DFT results

Within r2SCAN+rVV10//rev-vdW-DF2, the reaction between adsorbed cyclo[C(C(C)(CH3))CHCC(C)CHCH] and adsorbed O that yields adsorbed cyclo[C(C(C)(CH2))CHCC(C)CHCH] and OH on Ru(10-11) (remark: not checked against measurements) is found to have a reaction energy for separately adsorbed reactants and products of 0.55 eV.
The ligand transfer O* + SiF4 → O-SiF3* + F*, which hands F to a top Ga atom (originally bonded to 3 O) on bare β-Ga2O3(010) (1.37 nm² cell) was studied in r2SCAN+rVV10 (remark: not checked against measurements; a higher saddle may lie on the way; the saddle covers only a later part of the step; the saddle covers only part of the step; the surface is metastable, as it has a lower form), where its reverse activation energy equals 0.23 eV.
Within DD-PBE0 on HSE06 geometries, As on Si's site next to C on O's site in alpha-quartz SiO2 (P3221) (charge 0, spin 1/2, about C1 symmetry, nucleus: O with 1 C at 1.35 Å and 1 Si at 1.64 Å, 1.35 Å from the atom with the most spin) is found to have a ¹⁷O Fermi contact term of -28.0 MHz, an anisotropic ¹⁷O hyperfine coupling constant b (A∥ = a + 2b) of -19.2 MHz, an oxygen-17 quadrupole coupling constant (QCC) of -9.96 MHz and a spin density integrated over the atom's Voronoi cell of 0.104 electrons.
gaseous RuOF2 (name: difluorooxoruthenium) was studied in ωB97M-V//ωB97X-D3(BJ) (remark: not checked against measurements), where its first vertical ionization energy equals 10.87 eV, its EA (vertical) equals 2.20 eV, its adiabatic electron affinity equals 2.64 eV and its first VDE of the corresponding monoanion equals 2.91 eV.
Within HSE, CuAu-type NaBi (relaxed using the r2SCAN functional) (remark: without dispersion, so weakly bound layers or chains may lie too far apart; the lattice has imaginary phonons at 295 K in one or more functionals) is found to have a ballistic conductance per unit area across the (001) plane of 0.226 ×10¹⁵ S/m², a ballistic conductance per unit area across the (100) plane of 0.643 ×10¹⁵ S/m², a ballistic conductance per unit area across the (110) plane of 0.734 ×10¹⁵ S/m², a ballistic conductance per unit area across the (101) plane of 0.549 ×10¹⁵ S/m² and a ballistic conductance per unit area across the (111) plane of 0.682 ×10¹⁵ S/m².
Within ωB97M-V//r2SCAN+rVV10, the reaction Hf* + 4 F* + 3 Zn(C2H5)2(g) → Hf vacancy + HfF(C2H5)3(g) + 3 ZnF(C2H5)(g) at a top Hf atom (originally bonded to 6 F) on HfF4 in amorphous form (1.39 nm² surface cell) (remark: r2SCAN+rVV10 missed its lab check on which materials etch; one site of one small amorphous model) is found to have an overall reaction energy, normalized per atom removed of 6.59 eV.
A molybdenum interstitial in hexagonal TaSi2 (tantalum disilicide) (P6222, hexagonal) was studied in r²SCAN, where its Mo Bader charge equals -1.12 e, its μ(Mo) equals 0.0 μ_B, its V_rel equals 25.9 Å3, its minimum Mo-Si distance equals 2.24 Å and its minimum Mo-Ta distance equals 2.62 Å.
interstitially incorporated K in amorphous Zr2Al2O7 (total charge +1, sample mean over the set of cells) was studied in r²SCAN (remark: a learned potential made the glass), where its Bader net charge qB of K at the initial site of the migration path equals 0.80 e, its total magnetic moment in the initial state of migration equals 0 μ_B, its distance between K and the closest neighboring atom in the initial configuration for migration equals 2.46 Å and its strain energy of the glass in the initial state of migration equals 1.35 eV.
The O atom (of those within 4 Å) whose 1s level changes most at an O vacancy (charge 0) in amorphous InGaO_x (In/Ga = 3/1) was studied in LAK with a full core hole on r2SCAN geometries (remark: such values missed their lab check; a learned potential made the glass; some sites may ionize in a larger cell; some sites aren't minima in HSE06; some sites include a lasting rearrangement of the glass), where its O K-edge onset (σ = 0.25 Mb, 1 eV broadening, calibrated to expt. ZnO peak, avg. of 14 sites) equals 531.26 eV, its O K-edge XAS leading-edge position at a cross section of 0.25 Mb, minimum over 14 absorbing sites, with 1 eV broadening and energies calibrated to the measured ZnO peak equals 529.79 eV, its O K-edge onset (σ = 0.25 Mb, 1 eV broadening, calibrated to expt. ZnO peak, max. of 14 sites) equals 531.93 eV, its 1σ scatter of the O K-edge XAS onset over 14 sites equals 0.54 eV, its photon energy at which the O K-edge cross-section first reaches 0.25 Mb, averaged over the 5 sites bonded to 2 In and 1 Ga (1 eV broadening, calibrated to the measured ZnO peak) equals 531.61 eV and its O K-edge XAS leading-edge position at a cross section of 0.25 Mb, averaged across the 4 absorbing atoms each bonded to 3 In, with 1 eV broadening and energies calibrated to the measured ZnO peak equals 530.77 eV.
The reaction O(surface) + H2S(g) → S(surface) + H2O(g) on rearranged form of bare monoclinic HfO2(001), after replacing 8.5 O per nm² by S (1.05 nm² surface cell) was studied in RPBE//r2SCAN+rVV10 (remark: not checked against measurements; a rebuilt layer, which a real surface needn't reach), where its mean energy of reaction for building up this coverage from zero equals 0.39 eV and its mean ΔE_rxn from 5.7 nm⁻² up to this coverage equals 0.96 eV.
Within ωB97M-V/SMD//B3LYP-D4, the aqueous reaction SiF3-OSi(NH2)3 + H3O⁺ (acid hydrolysis of the Si-O bond, silicon oxynitride cluster model) (microsolvated by 3 extra waters, 1 mol/L etchant, associative route) (remark: this method missed its lab check; in ωB97M-V/SMD it lies below a neighboring minimum, so is no barrier from that side) is found to have a TS2 free energy referenced to the free reactants (H-transfer step, T = 25 °C) of -13.7 kJ/mol.
Rhenium incorporated on the molybdenum sublattice in 2H-molybdenum diselenide was studied in HSE (remark: a charge may not be stable), where its lowest stable charge state equals -1 e.
Within harmonic transition-state theory on rev-vdW-DF2, the reaction NiCp2* → Ni(Cp)* + (Cp)* on Ni-terminated δ-Ni2Si(100) (axes b < a < c) (remark: this method missed its lab check on barriers; DFT didn't follow the whole path; the saddle is mainly another motion than the bond's breaking) is found to have a decadic logarithm of the forward rate coefficient in s⁻¹ at 200 °C of 7.1, a decadic logarithm of the forward rate coefficient in s⁻¹ at 300 °C of 8.1, a decadic logarithm of the forward rate coefficient in s⁻¹ at 400 °C of 8.8, a log10 of the reverse rate constant in s⁻¹ at 300 °C, per site at unit coverages of -13.7 and a reactive sticking coefficient at 300 °C (log10) of 0.0.
Within HSE06 on r2SCAN geometries, an O atom (bonded to 2 In and 2 Zn; 2.49 Å from the defect) at an O vacancy holding two H (charge 0; as two H on metals; the missing O was bonded to 2 In and 2 Zn; nearest metals Zn at 1.9 Å, In at 2.1 Å, In at 2.2 Å, Zn at 3.0 Å and Zn at 3.3 Å) in amorphous InZnO_x (In/Zn = 1/2) (remark: such values missed their lab check; a learned potential made the glass) is found to have a ¹⁷O quadrupolar coupling constant C_Q of 2.14 MHz.
An O atom (bonded to 4 In; 3.81 Å from the defect) at an O vacancy (charge 0; the missing O was bonded to 1 In, 1 Ga and 1 Zn; nearest metals Zn at 1.7 Å, In at 1.8 Å, Ga at 2.4 Å, Zn at 2.9 Å and In at 3.2 Å) in amorphous mixed oxide of indium, gallium and zinc in the atomic proportions 2:1:2 was studied in r²SCAN (remark: not checked against measurements; a learned potential made the glass; with the core hole its sign may differ), where its O 1s XPS binding energy shift (initial-state approximation) referenced to the mean of all O sites in the defect-free film equals -0.23 eV and its change in the atom's initial-state O 1s binding energy on introducing the defect equals 0.00 eV.
Within r2SCAN+rVV10 on rescaled rev-vdW-DF2 geometries, Mo substituting for one Si atom in the outermost atomic layer of Si-terminated CoSi2(111) (off-site relaxation of Mo) (remark: the same calculation in rev-vdW-DF2 missed its lab check on pure metals; the thin clean slab is slightly more stable with its upper planes slid) is found to have a reaction energy ΔE for host + Mo(s) → Mo-substituted host + Si(s) of 1.09 eV and a ΔE_seg (this site minus the equivalent site at 6.1 Å depth) of 0.45 eV.